| crystal | symmetry | case | theory | remark | result |
|---|---|---|---|---|---|
| the reaction MoO2Br2(g) + 1/2 chd(g) → Mo(s) + 1/3 C6H6(g) + CO2(g) + 2 HBr(g) | - | chd: 1,3-cyclohexadiene | ωB97M(2) with measured sublimation enthalpies | the same calculation in ωB97M-V missed its lab check | reaction enthalpy at 298 K 0.64 eV |
| polar orthorhombic (Pca21) ZrO2 with Ga on 3.12% of the cation sites and F on 1.56% of the anion sites | - | stress-free, one quasi-random Zr31GaO63F cell, single domain, axis 1 the long one and 3 along the polarization as counted from fluorite | r2SCAN+rVV10 | - | clamped-ion piezoelectric constant e33 0.64 C/m²; internal-strain part of the piezoelectric constant e33 -2.34 C/m²; clamped-ion elastic constant C33 426 GPa |
| α-cristobalite SiO2(101) with 4.9 single silanols per nm² | - | etch step (*O)3TiF + HCl(g) → (*O)2TiClF···*OH (HCl adding across the Ti-O back bond; Ti in place of the reacting Si atom), 1.63 nm² cell | r2SCAN+rVV10 | - | change in the cell's outward dipole (with the products adsorbed, from the surface before the step) -0.26 e Å |
| O-site N dopant in amorphous InGaZnO (In/Ga/Zn = 10/1/1) | - | at an O site originally bonded to Ga at 1.84 Å, Ga at 1.86 Å, Zn at 1.94 Å | DD-PBE0 | a learned potential made the glass; not checked against measurements, and a related check on crystals missed; a single hole may be bound too weakly; one site in one model; includes a lasting rearrangement of the glass | effective correlation energy U 0.05 eV |
| rhombohedral ZnInGaO4 | R3m, #160 | N_O, ordered model, (3 Ga + 1 Zn)-coordinated O site, charge -1, no free-carrier scattering, 1e20 defects/cm³, averaged over directions | PBEsol (partly with r2SCAN force constants) + T-matrix and Boltzmann transport | the same calculation in r2SCAN missed its lab check on dopants that give free carriers; the defect's scattering is probably a little low; the real, disordered material conducts heat much less well; probably a little high, from the phonon mesh | reduction of the lattice thermal conductivity at 300 K 3.6 %; added thermal resistivity at 300 K 1.6 m K/kW |
| cubic TaN | Fm-3m, #225 | in tension along [111], other stresses relaxed | r²SCAN | in r2SCAN the structure is unstable, or nearly so, even before it's strained | distance between the Ta-N neighbours that the load stretches most (at 57.5% tensile strain) 2.583 Å; distance between the Ta-N neighbours that the load stretches most (at 60% tensile strain) 2.607 Å |
| a-HfO2 (6.7 OH/nm²) | - | reaction O-[C3H9Si]* + Hf(NMe2)4 → O-Hf(NMe2)3* + [C3H9Si]NMe2 (Hf(NMe2)4 = tetrakis(dimethylamido)hafnium) at a full inhibitor layer of hexamethyldisilazane (bound by SiMe3(NHSiMe3) + H* → SiC3H9* + SiC3H11N; 2.5 per nm²), 1.19 nm² cell | ωB97M-V//r2SCAN+rVV10 | not checked against measurements; one patch of a glass that a learned potential made; other bonds change too | reaction energy (from the separated reactants to the adsorbed products) -0.47 eV; reaction energy (from the separated reactants to the separated products) -0.28 eV |
| clean (10-10)-oriented AlN surface | - | surface N atom (bonded to H and 3 Al; level with the adsorbate-free surface's top heavy atom; one of 2 alike) beside reacted H2O2 (split into O2 (on Al) and 2 × H (on N)), coverage 1.08 per nm² | HSE06 ΔSCF on r2SCAN+rVV10 geometries | its lab check passed, but had no case like this; other products may be lower | core-level N 1s binding energy (from the vacuum level of the adsorbate-free surface, calibrated to one measured line) 402.22 eV; core-level N 1s binding-energy shift (relative to the substrate's own line) 1.10 eV |
| Cl-for-Se substitution in a freestanding monolayer of InSe | - | - | r2SCAN+rVV10 | depends on the cell's size; not checked against measurements | formation energy when neutral (from Cl2 gas and solid Se) 0.53 eV |
| a-In–Ga–Zn–O with cation ratio In:Ga:Zn = 2:1:3 | - | O atom (bonded to 2 In, 1 Ga and 1 Zn; 3.25 Å from the defect) at an O vacancy (charge +2; the missing O was bonded to 2 In, 1 Ga and 1 Zn; nearest metals In at 2.2 Å, Ga at 2.3 Å, In at 2.3 Å, Zn at 2.9 Å and Zn at 3.4 Å) | LAK on r2SCAN geometries | such values missed their lab check; a learned potential made the glass; includes a lasting rearrangement of the glass | quadrupole coupling C_Q of ¹⁷O 1.65 MHz |
| reaction CCH2CH2CH(O)CHC* + O* → CCH2CHCH(O)CHC* + OH* on the Ru(0001) surface | - | - | r2SCAN+rVV10//rev-vdW-DF2 | the same calculation in rev-vdW-DF2 missed its lab check | activation barrier from the separately adsorbed reactants 2.46 eV |
| H interstitial in an amorphous In-Zn mixed oxide (In:Zn = 1:1 by moles of metal) | - | 162-atom sample no. 4 | DD-PBE0 | a learned potential made the glass; not checked against measurements; corrected for the glass's own relaxation | transition level below conduction band (+1/-1, between each charge's most stable site, counting only the hydride at -1) -0.91 eV; transition level below conduction band (+1/-1, between each charge's most stable site) -0.43 eV |
| single gas-phase pair of neutral Ga and Br atoms | - | lowest electronic state found, relative to the separate atoms | scalar-relativistic ωB97M-V | not checked against measurements | interaction energy (0.6 Å apart) 974.8 eV; interaction energy (0.7 Å apart) 555.6 eV; interaction energy (0.8 Å apart) 315.0 eV; interaction energy (0.9 Å apart) 187.6 eV; interaction energy (1 Å apart) 116.5 eV; interaction energy (1.1 Å apart) 74.18 eV |
| P-doped silica glass (PSG, atomic P/Si = 1/8, Si32P4O74 supercell) | - | reaction P-O + NH3 → P-NH2 + H-O of one molecule with one P-O bond, at one 1.59 Å bond picked for a low transition state, with the attacked P bonded to 4 O, and the leaving O to 2 P at an angle of 132° to the bond | r2SCAN+rVV10 | the glass is a bond-switching model; the highest of 2 saddles; rough, as the saddle's unstable mode wasn't resolved; a higher saddle may lie on the way | zero-point correction to the transition-state energy (relative to the free gas and the empty glass) 0.15 eV |
| PtAl | P213 | free-standing 1.03 nm thick (110) film, 18 atomic layers, both faces Al-terminated and cut 0.65 Å above the next Al/Pt layer, 300 K, current along [001] | PBEsol on rescaled r2SCAN geometries | not checked against measurements | ballistic conductance per width (Fermi level shifted by -0.2 eV) 5.76 G₀/nm; ballistic conductance per width (Fermi level shifted by -0.1 eV) 5.39 G₀/nm; ballistic conductance per width (Fermi level shifted by +0.1 eV) 4.93 G₀/nm; ballistic conductance per width (Fermi level shifted by +0.2 eV) 4.93 G₀/nm |
| a-In–Ga–Zn–O with cation ratio In:Ga:Zn = 4:2:3 | - | Ga atom (bonded to 4 O; 3.93 Å from the defect) at an O vacancy holding one H (charge -1; as H on metal; the missing O was bonded to 3 In and 1 Zn; nearest metals In at 2.2 Å, In at 2.2 Å, Zn at 2.3 Å, In at 2.3 Å and Ga at 3.2 Å) | r²SCAN | such values missed their lab check; a learned potential made the glass; it may ionize in a larger cell; metals trap two of the electrons, and in HSE06 such forms are almost never as stable as charge +1 | quadrupole coupling C_Q of ⁷¹Ga 16.5 MHz; field-gradient asymmetry η 0.86 |
| peroxy linkage formed by self-trapped holes (charge state +2) in an amorphous oxide of In and Zn in the atomic ratio 1:5 | - | on atoms within a few Å of an O site at the top of the valence band, originally bonded to Zn at 1.93 Å, Zn at 1.94 Å, Zn at 1.97 Å, Zn at 2.49 Å | HSE06 (relaxed in HSE06) | a learned potential made the glass; not checked against measurements, and a related check on crystals missed; one site in one model | effective correlation energy U -0.42 eV |
| 4H-SiC:In (P63mc, [In] = 1.3×10²¹ cm⁻³, 2.78% of C sites) | - | periodic array of neutral dopants, site beside 4 Si (hexagonal), at the undoped r2SCAN lattice, site symmetry 3m, no spin-orbit coupling | r²SCAN | not checked against measurements; another form is close in energy, and other methods may prefer it | shift on doping of the lowest level into which the valence band edge splits (majority spin) -0.184 eV; spectral weight of the lowest level into which the valence band edge splits (majority spin) 80 %; shift on doping of the second-lowest level into which the valence band edge splits (majority spin) 1.878 eV; spectral weight of the second-lowest level into which the valence band edge splits (majority spin) 11 % |
| PtSi | Pnma | Ni on Si's site | RPBE | not checked against measurements; the crystal distorts easily, so it may depend on the cell | formation energy relative to that of Ni's most stable site (extreme Pt-rich limit, where a native defect costs no energy) 0.59 eV; formation energy relative to that of Ni's most stable site (extreme Si-rich limit, where a native defect costs no energy) 1.74 eV; formation energy relative to that of Ni's most stable site (chemical potentials midway between their two extremes) 1.16 eV |
| antimony-doped zinc blende AlN, 25 at.% on the cation sublattice | - | stress-free, one quasi-random Al36Sb12N48 cell | r2SCAN+rVV10 | - | effective coordination number of Al 3.9; mean bond length of Al 1.909 Å; effective coordination number of Sb 3.3; mean bond length of Sb 2.153 Å; effective coordination number of N 3.5; mean bond length of N 1.932 Å |
| gaseous Cu(nacnac)(PF3) | - | nacnac: N,N'-dimethyl-2,4-pentanediiminato | PBE0-D3(BJ) | - | Cu-N distance (centre to ligand) 1.908 Å; Cu-P distance (centre to ligand) 2.062 Å; intrinsic atomic orbital charge on the central Cu 0.70 e; Bader charge on the central Cu 0.55 e |
| solution-phase reaction CH3C(O)OOH + SiH(OH)(GeH3)(SiH3) → CH3COOH + Si(OH)2(GeH3)(SiH3) (solvent: water) | - | undissociated molecules at 1 mol/L in pure water, no explicit solvent | ωB97M-V/SMD//B3LYP-D4 | checked against only a few measurements | Gibbs energy of reaction at 25 °C -436.4 kJ/mol; electronic energy of reaction -444.1 kJ/mol |
| an isolated pair of neutral Ni and Hg atoms | - | lowest electronic state found, spin-unrestricted | scalar-relativistic r2SCAN | - | net number of unpaired spins (0.8 Å apart) 0.00; net number of unpaired spins (0.9 Å apart) 2; net number of unpaired spins (1 Å apart) 2; net number of unpaired spins (1.1 Å apart) 2; net number of unpaired spins (1.2 Å apart) 0.00; net number of unpaired spins (1.3 Å apart) 0.00 |
| HfSiO4 | I41/amd | C on O's site | DD-RSH-CAM | - | distance from the C atom to its nearest neighbour, O (charge +6) 1.21 Å; displacement of the C atom from the lattice site (charge +6) 1.96 Å; distance from the C atom to its nearest neighbour, O (charge +4) 1.12 Å; displacement of the C atom from the lattice site (charge +4) 1.03 Å; distance from the C atom to its nearest neighbour, Si (charge 0) 1.78 Å; displacement of the C atom from the lattice site (charge 0) 0.19 Å |